Within ωB97M-V/SMD//B3LYP-D4, the Ge(OH)F2-GeH3 + HO2⁻ reaction (aqueous Ge-Ge oxidation, cluster model of Ge) (extra explicit H2O: 3, etchant: 1 mol/L, reaction type: multistep oxidation) (remark: this method missed its lab check; probably too high, as this functional overestimates saddles with a long O-O bond) is found to have an electronic energy of the second transition state relative to the separated reactants (Ge-O forms and O-O breaks) of -18.0 kJ/mol.
Within rev-vdW-DF2, adsorbed MoOCl4 on tetragonal MoSi2(112) (Si termination, 6.5 Cl/nm² preadsorbed) (periodic surface cell of 1.24 square nanometres) (remark: this method missed its lab check on clean surfaces; the surface itself rearranges; the layer rearranges into a higher form than its reference, and a lower one may exist; an adsorbed state may be short-lived; may include a further rebuilding of the surface) is found to have an adsorbate binding energy (negative = attractive) of -1.13 eV.
An O atom (bonded to 4 Zn; 2.84 Å from the defect) at an O vacancy with one H 3.2 Å away (charge -1; as H on metal; the missing O was bonded to 4 Zn; the metals nearest to the vacant site are Zn at 1.5 Å, Zn at 1.6 Å, Zn at 2.0 Å, Zn at 2.7 Å and Zn at 3.2 Å) in amorphous In-Zn-O with In:Zn = 1:3 was studied in LAK on r2SCAN geometries (remark: such values missed their lab check; a learned potential made the glass; it may ionize in a larger cell; metals trap two of the electrons, and in HSE06 such forms are almost never as stable as charge +1; the sign means little, as η is near 1), where its C_Q(¹⁷O) equals -2.04 MHz.
Within PBEsol (partly with r2SCAN force constants) + T-matrix and Boltzmann transport, B incorporated on the O sublattice (BO) in zincite (zinc oxide) (defect charge +3, off-center B resembling an interstitial next to a vacancy, scattering by free carriers excluded, 1e20 defects per cm³, mean over crystal directions) (remark: the same calculation in r2SCAN missed its lab check on dopants that give free carriers; the defect's scattering is probably a little low; from a small supercell, whose images affect the defect strongly; the force constants are rough) is found to have a phonon thermal conductivity at 300 K with mean free paths limited to 20 nm by boundary scattering of 6.33 W/(m·K), a phonon thermal conductivity at 300 K with mean free paths limited to 100 nm by boundary scattering of 9.34 W/(m·K) and a phonon thermal conductivity at 300 K with mean free paths limited to 1000 nm by boundary scattering of 13.0 W/(m·K).